Calculated properties

- fluorine substituting for oxygen in amorphous gallium zinc oxide with Ga:Zn = 1:1, O site originally coordinated by two Ga at 1.85 and 1.89 Å and two Zn at 2.12 and 2.25 Å: HSE06 (remark: a learned potential made the glass; not checked against measurements; one site in one model) energy of reaction of ½F2 with the oxygen vacancy of charge 0 to give a filled site of charge +1 (Fermi level at the bottom of the conduction band, negative if energetically favourable) -4.00 eV, energy of reaction of ½F2 with the oxygen vacancy of charge +2 to give a filled site of charge +1 (Fermi level at the bottom of the conduction band, negative if energetically favourable) -5.03 eV